DFT results

Within r²SCAN, Sr6CaSn(BO3)6 in R-3 is found to have a vibrational free energy (50 K) of 87 meV/atom, a vibrational free energy (100 K) of 86 meV/atom, a vibrational free energy (200 K) of 76 meV/atom, a vibrational free energy (298 K) of 60 meV/atom, a vibrational free energy (600 K) of -22 meV/atom and a vibrational free energy (1000 K) of -183 meV/atom. Within r2SCAN+U, Ni₂ZnAgF₈ in C2/m is found to have a vibrational free energy (50 K) of 48 meV/atom, a vibrational free energy (100 K) of 46 meV/atom, a vibrational free energy (200 K) of 33 meV/atom, a vibrational free energy (298 K) of 12 meV/atom, a vibrational free energy (600 K) of -94 meV/atom and a vibrational free energy (1000 K) of -292 meV/atom. BeZnTe₂ in Cm was studied in r2SCAN+rVV10, where its highest phonon frequency equals 482 cm-1, its highest longitudinal phonon frequency at gamma equals 482 cm-1, its mean phonon frequency equals 199 cm-1, its Debye temperature of the mean phonon frequency equals 382 K, its widest phonon gap equals 155 cm-1 and its zero point energy equals 37.0 meV/atom. Within r²SCAN, InSc₄N₃ in P6₃/mmc is found to have a highest mode slope of 4.5 cm-1/GPa, a highest mode Gruneisen parameter of 1.08, a least Gruneisen parameter of modes from 50 cm-1 of 1.03 and a bulk modulus of 142 GPa.